crystal & symmetry & method & result \\
\hline
SSe$_{4}$Zn$_{5}$ & I$\bar{4}$ & GGA-PBEsol & elastic constant C$_{13}$ 55.21 GPa; elastic constant C$_{33}$ 92.38 GPa; elastic constant C$_{44}$ 41.23 GPa; Hill-averaged Poisson ratio 0.307; isotropic aggregate V$_{P}$ 4.562 km s⁻¹; polycrystalline transverse sound velocity 2.408 km s⁻¹ \\
MoNb$_{2}$Zr & P4/mmm & HSE & elastic constant C$_{13}$ 105.8 GPa; elastic constant C$_{33}$ 230.1 GPa; elastic constant C$_{44}$ 44.18 GPa; Hill-averaged Poisson ratio 0.344; isotropic aggregate V$_{P}$ 5.266 km s⁻¹; polycrystalline transverse sound velocity 2.565 km s⁻¹ \\
BaMg$_{5}$P$_{4}$ & P$\bar{3}$m1 & GGA-PBEsol & elastic constant C$_{13}$ 32.10 GPa; elastic constant C$_{33}$ 104.2 GPa; elastic constant C$_{44}$ 37.03 GPa; Hill-averaged Poisson ratio 0.273; isotropic aggregate V$_{P}$ 5.908 km s⁻¹; polycrystalline transverse sound velocity 3.304 km s⁻¹ \\
CdCl$_{2}$F$_{2}$Rb$_{2}$ & I4/mmm & AM05 & elastic constant C$_{13}$ 9.73 GPa; elastic constant C$_{33}$ 35.79 GPa; elastic constant C$_{44}$ 5.05 GPa; Hill-averaged Poisson ratio 0.301; isotropic aggregate V$_{P}$ 3.290 km s⁻¹; polycrystalline transverse sound velocity 1.754 km s⁻¹ \\
NiTa$_{2}$V & P4/mmm & GGA-PBEsol & elastic constant C$_{13}$ 164.4 GPa; elastic constant C$_{33}$ 299.6 GPa; elastic constant C$_{44}$ 66.54 GPa; Hill-averaged Poisson ratio 0.373; isotropic aggregate V$_{P}$ 4.705 km s⁻¹; polycrystalline transverse sound velocity 2.119 km s⁻¹ \\
Te$_{4}$Ti$_{3}$ & R$\bar{3}$m & rVV10 & elastic constant C$_{13}$ 25.18 GPa; elastic constant C$_{33}$ 56.46 GPa; elastic constant C$_{44}$ 6.71 GPa; largest local magnetic moment (spin contribution) 1.221 μB; Hill-averaged Poisson ratio 0.330 \\
AlAuS$_{2}$ & R$\bar{3}$m & r²SCAN & elastic constant C$_{13}$ 51.79 GPa; elastic constant C$_{33}$ 352.1 GPa; elastic constant C$_{44}$ 13.93 GPa; Hill-averaged Poisson ratio 0.332; isotropic aggregate V$_{P}$ 4.641 km s⁻¹; polycrystalline transverse sound velocity 2.329 km s⁻¹ \\
MgP$_{2}$ & I4$_{1}$22 & r²SCAN & elastic constant C$_{13}$ 34.14 GPa; elastic constant C$_{33}$ 108.0 GPa; elastic constant C$_{44}$ 33.40 GPa; Hill-averaged Poisson ratio 0.286 \\
In$_{2}$Rh & P4/mmm & HSE & elastic constant C$_{13}$ 76.01 GPa; elastic constant C$_{33}$ 225.1 GPa; elastic constant C$_{44}$ 40.23 GPa; Hill-averaged Poisson ratio 0.307; isotropic aggregate V$_{P}$ 4.447 km s⁻¹; polycrystalline transverse sound velocity 2.348 km s⁻¹ \\
PbTi$_{2}$Zn & P4/mmm & HSEsol & elastic constant C$_{13}$ 83.86 GPa; elastic constant C$_{33}$ 188.5 GPa; elastic constant C$_{44}$ 98.68 GPa; Hill-averaged Poisson ratio 0.246; isotropic aggregate V$_{P}$ 4.920 km s⁻¹; polycrystalline transverse sound velocity 2.856 km s⁻¹ \\
Mg3ZnSe4 & R-3m & GGA-PBEsol & elastic constant C$_{13}$ 39.72 GPa; elastic constant C$_{33}$ 127.8 GPa; elastic constant C$_{44}$ 40.67 GPa; Hill-averaged Poisson ratio 0.252; isotropic aggregate V$_{P}$ 5.095 km s⁻¹; polycrystalline transverse sound velocity 2.934 km s⁻¹ \\
MoP & P-6m2 & r²SCAN & elastic constant C$_{13}$ 152.6 GPa; elastic constant C$_{33}$ 514.7 GPa; elastic constant C$_{44}$ 174.4 GPa; Hill-averaged Poisson ratio 0.237; isotropic aggregate V$_{P}$ 7.631 km s⁻¹; polycrystalline transverse sound velocity 4.480 km s⁻¹ \\
AlFeH$_{6}$ & R$\bar{3}$ & GGA-PBEsol & elastic constant C$_{13}$ 32.69 GPa; elastic constant C$_{33}$ 112.6 GPa; elastic constant C$_{44}$ 22.46 GPa; largest local magnetic moment (spin contribution) 0.878 μB; Hill-averaged Poisson ratio 0.282; isotropic aggregate V$_{P}$ 5.653 km s⁻¹ \\
Cl$_{5}$Cs$_{2}$Tl & I4mm & GGA-PBEsol & elastic constant C$_{13}$ 8.42 GPa; elastic constant C$_{33}$ 14.25 GPa; elastic constant C$_{44}$ 1.65 GPa; isotropic aggregate V$_{P}$ 1.897 km s⁻¹ \\
Zr2VIn3 & R-3m & GGA-PBEsol & elastic constant C$_{13}$ 70.71 GPa; elastic constant C$_{33}$ 206.8 GPa; elastic constant C$_{44}$ 77.02 GPa; largest local magnetic moment (spin contribution) 0.852 μB; Hill-averaged Poisson ratio 0.248; isotropic aggregate V$_{P}$ 5.053 km s⁻¹ \\
MgSe$_{5}$Zn$_{4}$ & I$\bar{4}$ & GGA-PBEsol & elastic constant C$_{13}$ 50.80 GPa; elastic constant C$_{33}$ 81.73 GPa; elastic constant C$_{44}$ 34.23 GPa; Hill-averaged Poisson ratio 0.321; isotropic aggregate V$_{P}$ 4.381 km s⁻¹; polycrystalline transverse sound velocity 2.249 km s⁻¹ \\